First-principles data

With r2SCAN meta-GGA, we obtain for ordered Cu3Ge0.5Si0.5 in P4/mmm (remark: metallic, and in good metals electrons carry most of the heat) a B/G ratio of 2.65, a longitudinal sound velocity vL of 5.24 km s⁻¹, a shear sound velocity of 2.63 km s⁻¹, a vm of 2.95 km s⁻¹, a Debye temperature TD of 383 K and an amorphous limit of the lattice thermal conductivity of 1.1 W/m·K.

With r2SCAN meta-GGA, we obtain for γ-TaON a B/G ratio of 2.98, a longitudinal sound velocity vL of 6.32 km s⁻¹, a shear sound velocity of 3.04 km s⁻¹, a vm of 3.42 km s⁻¹, a Debye temperature TD of 428 K and an amorphous limit of the lattice thermal conductivity of 1.2 W/m·K.

With r2SCAN+U, we obtain for Cr2RhWO8 in Cmmm a B/G ratio of 2.14, a longitudinal sound velocity vL of 7.44 km s⁻¹, a shear sound velocity of 3.99 km s⁻¹, a vm of 4.46 km s⁻¹, a Debye temperature TD of 608 K and an amorphous limit of the lattice thermal conductivity of 1.8 W/m·K.

Calculations on Bi7 O24 Ti6 Y1 in P1 with r2SCAN meta-GGA yield a B/G ratio of 1.61, a longitudinal sound velocity vL of 4.63 km s⁻¹, a shear sound velocity of 2.70 km s⁻¹, a vm of 3.00 km s⁻¹, a Debye temperature TD of 381 K and an amorphous limit of the lattice thermal conductivity of 1.0 W/m·K.

Calculations on Mg1 O3 V1 in Pnma with r2SCAN+U yield a B/G ratio of 1.72, a longitudinal sound velocity vL of 9.05 km s⁻¹, a shear sound velocity of 5.18 km s⁻¹, a vm of 5.75 km s⁻¹, a Debye temperature TD of 808 K and an amorphous limit of the lattice thermal conductivity of 2.4 W/m·K.

Calculations on Ba1 Co2 F8 Mg1 in P-1 with r2SCAN+U yield a B/G ratio of 2.14, a longitudinal sound velocity vL of 4.58 km s⁻¹, a shear sound velocity of 2.46 km s⁻¹, a vm of 2.74 km s⁻¹, a Debye temperature TD of 338 K and an amorphous limit of the lattice thermal conductivity of 0.90 W/m·K.

With r2SCAN meta-GGA, we obtain for In1 Pd1 Rh1 Y1 in F-43m (remark: metallic, and in good metals electrons carry most of the heat) a B/G ratio of 6.61, a longitudinal sound velocity vL of 4.06 km s⁻¹, a shear sound velocity of 1.44 km s⁻¹, a vm of 1.64 km s⁻¹, a Debye temperature TD of 184 K and an amorphous limit of the lattice thermal conductivity of 0.55 W/m·K.

Calculations on LaHfPt2Al in I-4m2 with r2SCAN meta-GGA (remark: metallic, and in good metals electrons carry most of the heat) yield a B/G ratio of 4.62, a longitudinal sound velocity vL of 3.76 km s⁻¹, a shear sound velocity of 1.54 km s⁻¹, a vm of 1.75 km s⁻¹, a Debye temperature TD of 187 K and an amorphous limit of the lattice thermal conductivity of 0.50 W/m·K.